## amorphous In-Zn oxide (In:Zn = 1:2), O atom (bonded to 1 In and 2 Zn; to 2 In and 1 Zn without the defect; 2.73 Å from the defect) at interstitial H (charge -1; as a hydroxyl; nearest metals Zn at 2.5 Å, In at 2.8 Å, Zn at 2.9 Å, Zn at 3.1 Å and In at 3.1 Å)
LAK on r2SCAN geometries results
remark: such values missed their lab check; a learned potential made the glass; it may ionize in a larger cell; metals trap two of the electrons, and in HSE06 such forms are almost never as stable as charge +1
quadrupole coupling C_Q of ¹⁷O: 4.00 MHz

## amorphous Ga-Zn-O with Ga:Zn = 1:2, O atom (bonded to 1 Ga and 3 Zn; 3.99 Å from the defect) at an O vacancy (charge 0; the missing O was bonded to 3 Ga; nearest metals Ga at 1.4 Å, Ga at 1.7 Å, Ga at 2.4 Å, Zn at 3.4 Å and Zn at 3.7 Å)
r²SCAN results
remark: such values missed their lab check; a learned potential made the glass; includes a lasting rearrangement of the glass
quadrupole coupling C_Q of ¹⁷O: -3.08 MHz
field-gradient asymmetry η: 0.56